Computed values

vdW-DF3-opt2 gives Rh₂Pt₅ intermetallic (#12) (remark: doubtful: it includes the strain energy of another functional's geometry) a formation energy of -0.01 eV atom⁻¹.